Formula, Symmetry, Case, Functional, Defect formation energy [eV]
orthorhombic ScCr6Ge6, #38, "neutral point defect Vac(Cr), 4c site (0.25, 0, 0.48), under Cr-rich conditions", r²SCAN, 0.57
chalcopyrite BeSiAs2, -, "neutral point defect Vac(Be), Be-rich chemical potentials", r²SCAN, 2.86
BaBPO5, P3121, "neutral P vacancy, P-rich", r²SCAN, 11.86
orthorhombic MgCuAl4, #63, "neutral point defect Vac(Cu), Cu-rich chemical potentials", r²SCAN, 1.06
cubic TaW7, #229, "neutral point defect Vac(W), 8c site (0.25, 0.25, 0.25), under W-rich conditions", r²SCAN, 4.09
tetragonal La2Au4Ga3Al, #115, "neutral point defect Vac(La), La-rich chemical potentials", r²SCAN, 4.25
cubic Ni2Zn3Si, #227, "neutral point defect Vac(Ni), Ni-rich chemical potentials", r²SCAN, 1.38
monoclinic Sr9Cu2Zn4O14, #12, "neutral point defect Vac(O), under O-rich conditions, 4i site with fractional coordinates 0.08, 0, 0.59", r²SCAN, 4.60
triclinic CaSi2O5, #2, "neutral point defect Vac(Ca), under Ca-rich conditions, 2i site with fractional coordinates 0.11, 0.53, 0.21", r²SCAN, 10.40
orthorhombic C14H12InN5O8, #41, "neutral point defect Vac(In), In-rich chemical potentials", r2SCAN+rVV10, 8.52
D019 Fe3Ga, P63/mmc, "neutral Fe vacancy, Fe-rich", r²SCAN, 1.36
CuNb13O33, C2/m, "neutral O vacancy, site 4i at 0.03 0 0.62, O-rich", r²SCAN, 3.52
orthorhombic TaNiGe, #62, "neutral point defect Vac(Ta), Ta-rich chemical potentials", r²SCAN, 1.93
tetragonal Zr3Te, #82, "neutral point defect Vac(Zr), 8g site at (0.02, 0.14, 0.23), under Zr-rich conditions", r²SCAN, 1.16
tetragonal Zn2TeSe, #115, "neutral point defect Vac(Te), Te-rich chemical potentials", r2SCAN+rVV10, 3.24
tetragonal La2Nd2H, #123, "neutral point defect Vac(La), La-rich chemical potentials", r2SCAN+rVV10, 1.68